Simulation summary

* KSn4(PO4)3 [R3c]: DFT (r2SCAN) (remark: signs depend on the cell's orientation) second-harmonic coefficient (d31) -1.28 pm/V, second-harmonic coefficient (d33) 0.27 pm/V, second-harmonic coefficient (d22) -0.03 pm/V
* CaFeF4 [C2/c], at a temperature of 300 K: r²SCAN+U lattice thermal conductivity within one 100 nm grain (a) 2.8 W/(m K), lattice thermal conductivity within one 100 nm grain (b) 2.1 W/(m K), lattice thermal conductivity within one 100 nm grain (c) 2.5 W/(m K)
* CuP4Se4I [Cmce]: r²SCAN+rVV10 (remark: without LO-TO splitting) highest zone-center phonon frequency 447 cm⁻¹
* BaLaAlO4 [P212121]: DFT (r2SCAN) thermal pressure at 300 K (a) 3.2 MPa/K, thermal pressure at 300 K (b) 3.8 MPa/K, thermal pressure at 300 K (c) 3.6 MPa/K
* 9R-BaMnO3: r²SCAN+U mean linear thermal expansion at 300 K 11.0 ppm/K, mean linear thermal expansion from 300 to 1000 K 12.3 ppm/K, fully quasi harmonic thermal expansion at 300 K 11.7 ppm/K, mean Gruneisen parameter at 300 K 1.50, thermal pressure at 300 K 3.7 MPa/K, zero point swelling 0.75 % of volume
* VP2O7 [Fdd2], at a temperature of 600 K: r²SCAN+U cubic forces at classical thermal displacements percent of harmonic 18, four phonon percent of heat carrying phonons scattering 34, tunnelling percent of conductivity 42
* Ba2Mg2Sb2O [P63/mmc]: r²SCAN and r²SCAN+rVV10 static dielectric constant 15.4
* celestine (SrSO4): hybrid DFT (HSE06) electronic permittivity 2.62, refractive index 1.62, birefringence 0.011, reflectance below the gap 0.056, electronic polarisability 6.45 Å³ per formula unit [experimental value: refractive index 1.622 (celestine), size of the birefringence 0.009 (celestine, at 589 nm, gamma minus alpha)]